Calculations on tetragonal MnCo5Ga2 (I4/mmm, #139) with r2SCAN meta-GGA yield a density of states within about 0.2 eV of the Fermi level of 0.324 states/eV per atom, a spin polarisation near the Fermi level of 21.43 % and a largest spin moment on one atom of 3.310 μB.

With MS2, we obtain for trigonal BaRhO6Br (P312, #149) a hole mass (harmonic mean over directions) of 2.390 m_e.

Calculations on NiAs-type MgTe (P63/mmc) (-1% uniaxial strain along [1-100]) with HSE06 hybrid DFT yield a calculated band gap of 1.5 eV. Measurements on unstrained MgTe (phase not stated) find a band gap of 3.6 eV.

With r2SCAN meta-GGA, we obtain for trigonal NiCu4Al5 (P3m1, #156) a calculated band gap of 0.0 eV.

With TM, we obtain for trigonal Eu2GeN2O2 (P-3m1, #164) a density of states within about 0.2 eV of the Fermi level of 1.148 states/eV per atom, a spin polarisation near the Fermi level of 100 % and a largest spin moment on one atom of 5.931 μB.

Calculations on La3Ru2Sn3 (C2/m) with HSE06 hybrid DFT yield a calculated band gap of 0.0 eV.

With r2SCAN meta-GGA, we obtain for tetragonal Sr5Ge3O8 (I4mm, #107) an onset of strong absorption (10 per μm) of 2.482 eV, a reflectance at 589 nm of 21.39 %, a refractive index at 589 nm of 2.717, an extinction coefficient at 589 nm of 0.092, a refractive index at 193 nm of 1.977 and an extinction coefficient at 193 nm of 1.054.

With PET-OMat-S (machine-learned potential), we obtain for rhombohedral Mn2Ti3AlS8 (R-3m, #166) a bulk modulus of 73 GPa.

With HSE06 hybrid DFT, we obtain for rhombohedral Sr2La2ZnW2O12 (R-3, #148) a density of 7.266 g/cm³, a mean distance to the nearest neighbour of 2.039 Å, a lattice constant a of 5.643 Å, a lattice constant c of 26.80 Å and a mean distance from the Sr site to its 6 nearest neighbours of 2.575 Å.

With PET-OMAD-S (machine-learned potential), we obtain for Ag2AlGaSe4 (I-4) (remark: without LO-TO splitting) a top optical phonon of 338 cm-1.

With r²SCAN+D3(BJ), we obtain for monoclinic CH4N2S (P2_1/c, #14) a hole mass (harmonic mean over directions) of 3.344 m_e.

Calculations on trigonal RbMgBiCl6 (P312, #149) (external pressure of 3 GPa) with DFT-LDA yield a volume of 26 Å³/atom.